Within LDA, lithium indate (LiInO2) in P4/mmm, No. 123 (at p = 15 GPa) is found to have an electronic density of states near the Fermi level (within about 0.2 eV) of 0.059 states/eV per atom.

Within GW (G₀W₀@PBE), tausonite (strontium titanium oxide) (+2% isotropic strain within the (110) plane) is found to have a computed bandgap of 2.99 eV. Experiment gives unstrained SrTiO3 (Pm-3m) a band gap of 3.2 eV (bulk).

Within PBE, chromium orthovanadate (CrVO4) in Cmmm, No. 65 is found to have an electronic density of states near the Fermi level (within about 0.2 eV) of 0.341 states/eV per atom, a spin polarization near the Fermi level of 96.32 % and a highest spin magnetic moment among all atomic sites of 1.889 μB. As measured, CrVO4 (CrVO4 type, Cmcm) has an ordered moment of 2.1 μB (for Cr, neutron diffraction).

FeCo2Ni4Au in Pmm2 (+1% biaxial strain in the (100) plane) was studied in PBE, where its electronic density of states near the Fermi level (within about 0.2 eV) equals 1.005 states/eV per atom, its spin polarization near the Fermi level equals -68.29 % and its highest spin magnetic moment among all atomic sites equals 2.691 μB.